Crystal	Space group	System	Method	Remark	Result
breaking of the Al-O bond by HBr(aq) in aluminum silicate modeled as the cluster Al(OH)₂(H₂O)-OSi(OH)₃	-	3 further explicit waters, etchant at 1 mol/L, its parts already together, a path on which the metal first binds the new group	PBE0-D3(BJ)/SMD//B3LYP-D4	this method missed its lab check; the change with temperature is unreliable; the metal has fewer neighbors than in many solids, so may react far more easily than its film; the metal may hold too few waters; ωB97M-V's barriers on metals are below measured ones; forms with a further bridge, which can be much lower, were left out	log10 of the Eyring rate per bond in s⁻¹ (80 °C, 1 mol/L of preassociated etchant) 4.1
gas-phase ion-pair formation e⁻ + Mn(MeCp)(CO) → Mn(CO)⁺ + MeCp⁻ + e⁻	-	-	B2GP-PLYP-D3(BJ)//ωB97X-D3(BJ)	not checked against measurements; spin-contaminated	thermochemical threshold energy at 0 K 7.76 eV
dissociative ionization of gas-phase TaFCl₄ by electron impact to give TaFCl₃⁺ + Cl + 2e⁻	-	-	ωB97M-V//ωB97X-D3(BJ)	not checked against measurements	thermochemical threshold energy at 0 K 11.08 eV
formation of [Au(C₂H₈N₂)(H₂O)₂]³⁺ from [Au(H₂O)₄]³⁺ and C₂H₈N₂ in aqueous solution with release of 2 H₂O	-	ligand, in any protonation state: ethylenediamine	ωB97M-V/C-PCM//B3LYP-D4 with no outer waters	the same calculation in ωB97M-V/SMD missed its lab check	log10 of the binding constant at 25 °C 59.0
rs-GaN with 50 cation% In	-	stress-free, one quasi-random Ga24In24N48 cell	r2SCAN+rVV10	-	effective coordination number of Ga 4.8; mean bond length of Ga 2.080 Å; effective coordination number of In 5.8; mean bond length of In 2.287 Å; effective coordination number of N 5.0; mean bond length of N 2.168 Å
gaseous Mo(NtBu)Me2	-	name: (tert-butylimido)dimethylmolybdenum	B2GP-PLYP-D3(BJ)//ωB97X-D3(BJ)	not checked against measurements; a ground state's spin is unsure; spin-contaminated	anion vertical detachment energy 0.84 eV
monoclinic HfO₂	No. 14	hafnium self-interstitial (Hfᵢ), net spin 0 μB at charge 0 and 1 μB at charge -1	HSE06 + one-dimensional multiphonon theory	near or past the s-wave limit, so it only shows fast capture; such values missed their lab check badly, and real capture can be far faster	direct multiphonon capture cross-section at 300 K (electron capture at charge 0) 1.4e-14 cm²; direct multiphonon capture cross-section at 150 K (electron capture at charge 0) 1.5e-14 cm²; direct multiphonon capture cross-section at 450 K (electron capture at charge 0) 1.2e-14 cm²; direct multiphonon capture coefficient at 300 K (electron capture at charge 0) 1.3e-07 cm³/s; activation energy of the capture cross-section near 300 K (electron capture at charge 0) -0.01 eV
rutile TiO2 with 2 Al for Ti and 1 O vacancy in 8 formula units	-	lowest arrangement found, (110) film strained 50% of the way to the lattice of SnO2, space group Cm, the ideal rutile cell's axes a ≤ b, single domain at 0 K and fixed strain	DFT-LDA	the same calculation in r2SCAN+rVV10 missed its lab check; functionals disagree on whether it's polar; the field probably drives it into or near another form; the cell is polar, so this may be a frozen ferroelectric's response; undoped rutile TiO2 comes out much too soft	permittivity between fields of ±1 MV/cm (normal to the film) 105; polarization induced by 1 MV/cm (normal to the film, in the stiffer sense) 4.47 μC/cm²; energy density stored at 1 MV/cm (normal to the film, in the stiffer sense) 2.04 J/cm³
TaC	No. 225	in tension along [100], other stresses relaxed	RPBE	-	true tensile stress (at 1% tensile strain) 6.55 GPa; true tensile stress (at 2.5% tensile strain) 14.6 GPa; true tensile stress (at 5% tensile strain) 24.7 GPa
the reaction Co(CH2CHCH2)(CO)* → Co(CO)* + CH2CHCH2* on Co(0001)	-	-	rev-vdW-DF2	this method missed its lab check; DFT didn't follow the whole path	activation barrier from the adsorbed reactant 0.52 eV
Pca2_1 ZrO₂ (100) slab in vacuum (6 cation layers)	-	polar axis c, with 1 × (O replaced by 2 Cl) on each face per 26 Å² cell	r2SCAN+rVV10	not checked against measurements	polar displacement in the film's middle as a share of the bulk's (along the bulk's direction) 106 %; polar displacement of the cations relative to the anions in the film's middle (in-plane magnitude) 0.305 Å; polar displacement of the cations relative to the anions in the film's middle (out-of-plane magnitude) 0.000 Å
MoSi₂	No. 139	vacancy-mediated migration of tungsten, on Mo's site, paired with a vacancy of Mo	DFT (r2SCAN)	not checked against measurements; may not be converged with the cell's size; a structure wasn't relaxed in its final electronic state	solute-vacancy binding energy (positive if they attract) 0.04 eV
Sc-substituted InAs (F-43m, In-site dopant fraction 6.25%, dopant concentration 1.1×10²¹ cm⁻³)	-	periodic array of neutral dopants, at the undoped r2SCAN+rVV10 lattice, no spin-orbit coupling	DFT (r2SCAN)	not checked against measurements	mean energy of the lowest Sc d level in the conduction band (above the valence band edge) 2.12 eV; bottom of the lowest Sc d level in the conduction band (above the valence band edge) 1.77 eV; top of the lowest Sc d level in the conduction band (above the valence band edge) 2.87 eV; filling of the lowest Sc d level in the conduction band 0.0 %; share on Sc of the lowest Sc d level in the conduction band 47 %
the gas-phase dissociation SnMeCl2⁺ → SnCl2 + CH3⁺	-	-	ωB97M-V//ωB97X-D3(BJ)	not checked against measurements	dissociation energy at 0 K 2.92 eV
Ruddlesden-Popper phase Sr₅Ti₄O₁₃	-	(001) film at +2% biaxial strain, space group Cmc21, the ideal Ruddlesden-Popper cell's axes a ≤ b, single domain at 0 K and fixed strain	DFT-LDA	the same calculation in r2SCAN+rVV10 missed its lab check; the cell is polar, so this may be a frozen ferroelectric's response	permittivity between fields of ±1 MV/cm (normal to the film) 33.6; polarization induced by 1 MV/cm (normal to the film) 2.89 μC/cm²; energy density stored at 1 MV/cm (normal to the film) 1.44 J/cm³
β-Si3N4	P63/m	Re on Si's site, net spin 1 μB at charge +2 and 2 μB at charge +1	DD-r2SCAN	-	transition level above valence band (+2/+1) 1.14 eV; transition level below conduction band (+2/+1) 5.81 eV